Computed values

[DFT (PBE)] LaIrPb3 [I4mm, #107]: density ρ = 11.07 g cm⁻³, average distance from each atom to its closest neighbor = 2.851 angstrom, unit cell dimension a = 5.012 angstrom, c-axis length = 11.38 angstrom, average distance from the Pb site to its first coordination shell = 3.024 angstrom
[rSCAN] CSi3 [P3m1, #156]: density of states N(E) averaged over approximately E_F ± 0.2 eV = 0.221 states/eV per atom, mean magnitude of the group velocity on the Fermi surface = 5.629 10⁵ m/s
[DFT (PBEsol)] GeSi3 [Fmm2]: cell volume per atom = 22.0 Å3/atom
[DFT (PBEsol)] ZrSi2N4 [R3m, #160] (remark: without LO-TO splitting): highest optical phonon frequency at Γ = 917 1/cm
[MACE-MPA-0 (machine-learned potential)] Sn2ZrHfO6 [P4/mmm, #123] (remark: without LO-TO splitting): highest optical phonon frequency at Γ = 745 1/cm
[DFT (PBEsol)] L12 NiAu3 (remark: doubtful): density of states N(E) averaged over approximately E_F ± 0.2 eV = 0.581 states/eV per atom
[DFT (PBE)] ZrSiO4 [Cmmm], on the lattice of GeSiO4: calculated VBM–CBM gap = 1.46 eV [experiment: unstrained ZrSiO4 (amorphous): band gap = 6.0 eV]
[vdW-DF] CoCu [P-6m2, #187], (10-10) in-plane biaxial strain of +0.8%: density of states N(E) averaged over approximately E_F ± 0.2 eV = 0.986 states/eV per atom, mean magnitude of the group velocity on the Fermi surface = 3.278 10⁵ m/s, spin polarization near E_F = -66.55 %, highest spin moment of any atom = 1.595 μB